Computed values

NbTaHfN$_3$ in P2$_1$/m (uniaxial strain ∥ [100]: -0.8%) was studied in DFT-PBEsol, where its lattice constant a equals 5.466 Å, its lattice constant b equals 3.097 Å, its lattice constant c equals 7.646 Å, its density equals 12.69 g/cm³, its mean distance to the nearest neighbour equals 2.171 Å and its shortest distance from Ta to its first shell of neighbours equals 2.131 Å.
Within DFT-PBEsol, chalcopyrite MgSiN$_2$ (uniaxial strain ∥ [001]: -0.5%) is found to have a lattice constant a of 4.618 Å, a lattice constant c of 7.951 Å, a density of 3.150 g/cm³, a mean distance to the nearest neighbour of 1.839 Å, a shortest distance from Mg to its first shell of neighbours of 2.098 Å and a longest distance from Mg to its first shell of neighbours of 2.098 Å. Measurements on unstrained MgSiN2 (Pna21) find a density of 3140 kg/m³ (ceramic, 300 K).